Calculated properties

* BaIr₂Sn₂ (space group I4/mmm, tetragonal): DFT-r2SCAN electrons per atom (filled shells, Sn 5p) 2.8, band centre from the Fermi level (filled shells, Sn 5p) -3.47 eV
* Ba₂HfS₄ (space group I4/mmm, tetragonal): r2SCAN+rVV10 electrons per atom (filled shells, Ba 5p) 6.0, band centre from the valence band top (filled shells, Ba 5p) -12.14 eV, electrons per atom (filled shells, Hf 5d) 2.8, electrons per atom (filled shells, S 3p) 5.1, band centre from the valence band top (filled shells, S 3p) -1.79 eV
* Rb₂Gd₂Te₃S (space group P3m1, trigonal): r2SCAN+rVV10 electrons per atom (filled shells, Rb 4p) 6.0, band centre from the valence band top (filled shells, Rb 4p) -11.31 eV, electrons per atom (filled shells, Gd 5d) 1.8, electrons per atom (filled shells, Gd 4f) 7.1, band centre from the valence band top (filled shells, Gd 4f) -5.11 eV, electrons per atom (filled shells, Te 5s) 1.7
* CaCo2SiB (space group I4mm): DFT-r2SCAN electrons per atom (filled shells, Co 3d) 8.0, band centre from the Fermi level (filled shells, Co 3d) -2.10 eV, electrons per atom (filled shells, Si 3p) 3.1, band centre from the Fermi level (filled shells, Si 3p) -3.32 eV, electrons per atom (filled shells, B 2p) 2.7, band centre from the Fermi level (filled shells, B 2p) -3.21 eV
* La₂Ti₂SiO₉ (space group C2/m, monoclinic): DFT-r2SCAN electrons per atom (filled shells, Si 3p) 0.8, band centre from the valence band top (filled shells, Si 3p) -3.88 eV, electrons per atom (filled shells, O 2p) 4.9, band centre from the valence band top (filled shells, O 2p) -2.02 eV
* Sr2CaZn6 (space group P6/mmm): DFT-r2SCAN electrons per atom (filled shells, Zn 3d) 10, band centre from the Fermi level (filled shells, Zn 3d) -7.35 eV
* RhIrIn₄ (space group P4/mmm, tetragonal): DFT-r2SCAN electrons per atom (filled shells, In 5p) 2.0, band centre from the Fermi level (filled shells, In 5p) -3.99 eV
* Rh₆SnSb (space group Fm3̄m, cubic): DFT-r2SCAN electrons per atom (filled shells, Sb 5s) 1.6, band centre from the Fermi level (filled shells, Sb 5s) -9.95 eV, electrons per atom (filled shells, Sb 5p) 3.0, band centre from the Fermi level (filled shells, Sb 5p) -4.98 eV